rSCAN predicts that orthorhombic MoW3Se6Te2 (#25) ([010]–[001] shear strain: +5.4%) has an electron effective mass of 0.71 electron masses.

PBEsol gives monoclinic B4As3Sb (#8) ((001) biaxial strain, ε = -2%) a lowest optical phonon at the zone centre (negative if imaginary) of 110.4 cm⁻¹.

PBE+U gives Mn9CdZn2O16 (C2) a volume of 11.8 Å³ per atom.

PBE+D3 gives hexagonal CaKCO3F (#187) ((0001) biaxial strain, ε = -3.6%) a mean electronic relative permittivity of 2.484, a long-wavelength refractive index (mean over directions) of 1.576 and a birefringence (extraordinary less ordinary index) of -0.134.

PBE gives monoclinic HgPtO2 (#14) an electron effective mass of 1.33 electron masses.

PBEsol gives tetragonal GeSi4C5 (#82) (using the SnSi4C5 cell parameters) a static dielectric constant of 10.9.

MACE-MPA-0 (machine-learned potential) gives Zr2MoSnTe8 (P2/m) (remark: doubtful: it relaxed to a cell whose proportions differ from the given one's by over 8%) a volume of 32.6 Å³ per atom.

PET-OMat-S (machine-learned potential) predicts that tetragonal NiC3Sb4 (#121) (at 4 GPa) has a volume of 17.9 Å³ per atom.

PBE gives orthorhombic WNbO4 (#65) ((001) biaxial strain, ε_∥ = +1.6%, ε_⊥ = 0) a mean in-plane stress, positive in tension of 9.405 GPa.

LDA gives trigonal Mg8S4Se3Te (#156) ((0001) biaxial strain, ε = +1.5%) a hole mass (harmonic mean over directions) of 0.455 m_e.

MACE-MPA-0 (machine-learned potential) predicts that orthorhombic Cu7Ni (#65) (at 4 GPa) has a volume of 11.5 Å³ per atom.

SevenNet-0 (machine-learned potential) predicts that hexagonal CoTiSi (#189) ((0001) biaxial strain, ε = -0.5%) has a volume of 12.9 Å³ per atom.

PET-MAD-S 1.6+D3(BJ) (machine-learned potential) predicts that monoclinic Al3GaN4 (#6) ([100]–[010] shear strain: +1.2%) has an energy relative to the unstrained cell of 0.532 meV/atom and a shear stress of 1.334 GPa.

LDA gives tetragonal GeSb2Se4 (#119) a formation energy of -0.17 eV per atom.

LDA gives cubic AgK2SbBr6 (#225) (at 3 GPa) a volume of 29.9 Å³ per atom.

PBE predicts that tetragonal ZnMg3O4 (#123) has an energy relative to the R-3m structure of -2.38 meV/atom.

r²SCAN predicts that rhombohedral Zn2CdMg2O5 (#160) (uniaxial [0001] strain of +1.5%) has a calculated smallest direct gap of 1.003 eV.

PBEsol predicts that orthorhombic NbVS4 (#65) has a volume of 18.2 Å³ per atom.

r²SCAN predicts that cubic RuHfBa2O6 (#225) has a formation energy of -2.92 eV per atom.

rev-vdW-DF2 predicts that monoclinic Pd2Se3S (#4) ((001) biaxial strain, ε = +2%) has a longest distance from Pd to its first shell of neighbours of 2.533 Å and a strain normal to the (001) plane of -5.022 %.

PBEsol predicts that rhombohedral In3BiO6 (#146) ((11-20) biaxial strain, ε = +2%) has a volume of 13.9 Å³ per atom.

r²SCAN predicts that tetragonal SnBaO2S (#123) (remark: doubtful) has a density of states within about 0.2 eV of the Fermi level of 0.062 states/eV per atom.

HSE06 predicts that tetragonal CaNb2O6 (calcium metaniobate) (#136) ((001) biaxial strain, ε = -3.6%) has a calculated band gap of 3.66 eV.

PBE predicts that rhombohedral Bi2LiNaO6 (#146) (remark: doubtful) has a hole mass (harmonic mean over directions) of 6.223 m_e.